Simulation summary

ωB97M-V//ωB97X-D3(BJ) run on the gas-phase oxidative addition Rh(acac)(cod) + HI → RhH(acac)(cod)I, acac: acetylacetonate, cod: 1,5-cyclooctadiene (remark: this method missed its lab check on transition metals' reaction enthalpies) finished: enthalpy change from reactants to products at 298 K = -33.8 kJ mol⁻¹, Gibbs free energy of reaction at 100 °C and 1 bar = 23.8 kJ mol⁻¹, Gibbs free energy of reaction at 200 °C and 1 bar = 39.6 kJ mol⁻¹, Gibbs free energy of reaction at 300 °C and 1 bar = 55.5 kJ mol⁻¹, Gibbs free energy of reaction at 400 °C and 1 bar = 71.4 kJ mol⁻¹
r2SCAN-D4//PBE0-D3(BJ) run on gas-phase reaction CH3CH2CH2N(CH3)CH3 → HN(CH3)2 + CH3CHCH2 (remark: not checked against measurements) finished: molar enthalpy of reaction at 298 K = 77.2 kJ mol⁻¹
PBE0-D3(BJ)//ωB97X-D3(BJ) run on gas-phase reaction Al(CH3CH(CH3)O)(CH3)2 + Si(NH2)4 → Al(NHSi(NH2)3)(CH3)2 + CH3CH(CH3)OH, second reactant: a molecular model of an amino group; surface modeled: silicon nitride (remark: not checked against measurements; the new group bends back onto the metal, which a surface may not allow) finished: enthalpy change from reactants to products at 298 K = -18.5 kJ mol⁻¹
ωB97M-V//ωB97X-D3(BJ) run on metathesis reaction HfCl4 + AlI3 → HfCl3I + AlClI2 in the gas phase (remark: not checked against measurements) finished: enthalpy change from reactants to products at 298 K = 6.5 kJ mol⁻¹, Gibbs free energy of reaction at 100 °C and 1 bar = -0.9 kJ mol⁻¹, Gibbs free energy of reaction at 200 °C and 1 bar = -2.9 kJ mol⁻¹, Gibbs free energy of reaction at 300 °C and 1 bar = -4.8 kJ mol⁻¹, Gibbs free energy of reaction at 400 °C and 1 bar = -6.8 kJ mol⁻¹
PBE0-D3(BJ) run on the gas-phase reaction GaH2(NiPr2) → GaH + HNiPr2 (remark: not checked against measurements) finished: reaction enthalpy change, ΔH_rxn (298 K) = 108.1 kJ mol⁻¹, entropy of reaction, ΔS_rxn (T = 298 K, P = 1 bar) = 155 J/(mol K)
r2SCAN-D4//PBE0-D3(BJ) run on gas-phase reaction GaMe2(O2CH) → GaHMe2 + CO2 (remark: not checked against measurements) finished: reaction enthalpy change, ΔH_rxn (298 K) = 112.8 kJ mol⁻¹
r2SCAN+rVV10//PBE0-D3(BJ) run on gas-phase reaction Al(CH3)2Cp → Al(CH2)Cp + CH4 (remark: not checked against measurements) finished: molar enthalpy of reaction at 298 K = 227.8 kJ mol⁻¹
ωB97M-V//ωB97X-D3(BJ) run on gas-phase reaction HfCp2Cl2 + cyclo[NHSiH2NHSiH2] → Hf(NHSiH2NHSiH2(cyclo[CHCHCHCHCH]))CpCl2, second reactant: a molecular model of a silazane ring of two Si; surface modeled: silicon nitride (remark: not checked against measurements; the new group bends back onto the metal, which a surface may not allow; a structure keeps a stray imaginary mode) finished: enthalpy change from reactants to products at 298 K = -6.4 kJ mol⁻¹, Gibbs free energy of reaction at 100 °C and 1 bar = 57.8 kJ mol⁻¹, Gibbs free energy of reaction at 200 °C and 1 bar = 76.3 kJ mol⁻¹, Gibbs free energy of reaction at 300 °C and 1 bar = 94.8 kJ mol⁻¹, Gibbs free energy of reaction at 400 °C and 1 bar = 113.4 kJ mol⁻¹
CCSD(T)//ωB97X-D3(BJ) run on protonolysis reaction MoO2Cl2(g) + H2O2(g) → MoO2(OOH)Cl(g) + HCl(g) (remark: the same calculation in ωB97M-V missed its lab check on transition metals' reaction enthalpies) finished: enthalpy change from reactants to products at 298 K = 11.2 kJ mol⁻¹
PW6B95-D3(BJ)//ωB97X-D3(BJ) run on gas-phase ligand exchange ScCp3 + AlH3 → ScHCp2 + AlH2Cp (remark: not checked against measurements) finished: enthalpy change from reactants to products at 298 K = 33.9 kJ mol⁻¹
r2SCAN-D4//PBE0-D3(BJ) run on gas-phase reaction BiF3 + H2O → BiF2(OH) + HF (remark: not checked against measurements) finished: reaction enthalpy change, ΔH_rxn (298 K) = 29.9 kJ mol⁻¹
r2SCAN-D4//ωB97X-D3(BJ) run on gas-phase ligand exchange Ir(acac)(cod) + Si2H6 → IrH(cod) + CH3C(O)CHC(CH3)OSiH2SiH3, acac: acetylacetonate, cod: 1,5-cyclooctadiene (remark: not checked against measurements) finished: enthalpy change from reactants to products at 298 K = 170.2 kJ mol⁻¹